Calculated properties

gaseous Mo(MeCp)(CO)2(NO)⁺ (doublet, cation of: dicarbonyl(methylcyclopentadienyl)(nitrosyl)molybdenum) was studied in ωB97X-D3(BJ), where its θ(C–Mo–N) equals 92 degrees and its MeCp-Mo-N angle equals 123 degrees.
the gas-phase reaction Ga(tBu)3 + HF → Ga(tBu)2F + isobutane was studied in transition-state theory on CCSD(T)//PBE0-D3(BJ) (remark: not checked against measurements; the barrier from the reactants' complex may be much higher), where its log10 of the reaction frequency per molecule (s⁻¹) in 100 Pa of co-reactant at 200 °C equals 0.6, its log10 of the reaction frequency per molecule (s⁻¹) in 100 Pa of co-reactant at 300 °C equals 1.0 and its log10 of the reaction frequency per molecule (s⁻¹) in 100 Pa of co-reactant at 400 °C equals 1.3.